α-cristobalite SiO2(101) surface with 4.9 single silanol groups per nm², C atom (in C7H9Ru; bonded to H, 2 C and Ru; one of 4 alike) of the adsorbed product of the step O-H* + Ru(EtCp)(dmpd) → O-Ru(EtCp)* + Hdmpd (dmpd = 2,4-dimethylpentadienyl), surface coverage 0.61 nm⁻²; r2SCAN ΔSCF on r2SCAN+rVV10 geometries (remark: its lab check passed, but had no case like this; the product may have lower forms); core-level C 1s binding energy (from the vacuum level of the adsorbate-free surface, calibrated to one measured line): 290.35 eV
surface-hydroxylated m-HfO2(-111) (2.3 OH_t and 2.3 OH_br per nm²), C atom (in C7H9Ru; bonded to 3 C and Ru) of the adsorbed product of the step O-H* + Ru(EtCp)2 → O-Ru(EtCp)* + EtCpH, surface coverage 0.76 nm⁻²; PBEsol ΔSCF on r2SCAN+rVV10 geometries (remark: its lab check passed, but had no case like this; the product may have lower forms); core-level C 1s binding energy (from the vacuum level of the adsorbate-free surface, calibrated to one measured line): 290.27 eV
bare α-Al2O3(0001), C atom (in C4H10Ga; bonded to 2 H, C and Ga) of reacted GaEt3 (split into C4H10Ga (on Al and O) and C2H5 (on Al)), coverage 0.73 per nm²; PBEsol ΔSCF on r2SCAN+rVV10 geometries (remark: its lab check passed, but had no case like this; other products may be lower); core-level C 1s binding energy (from the vacuum level of the adsorbate-free surface, calibrated to one measured line): 289.84 eV
(2×2)-O_hcp/Ru(0001) at θ_O = 0.25, C atom (bonded to 3 H and Hf) of intact adsorbed HfCp2Me2, surface coverage 0.99 nm⁻²; PBEsol ΔSCF on r2SCAN+rVV10 geometries (remark: its lab check passed, but had no case like this; at best metastable, as a reacted form is lower; the hole is probably overscreened in this small cell); core-level C 1s binding energy (from the Fermi level, calibrated to one measured line): 283.69 eV